Q: What does GGA-PBEsol give for a 2D slab of GeBiSbTe4 (remark: doubtful)?
A: The E$_{vac}$ − E$_{CBM}$ is 4.8 eV.